HgZnO2 (R-3m) by hybrid DFT (HSE06) -> calculated minimum vertical gap between the valence and conduction bands 2.48 eV, calculated band gap including spin-orbit coupling 2.43 eV, mass density 9.06 g/cm^3, decomposition energy ΔEd (compound minus competing phases) 90 meV/atom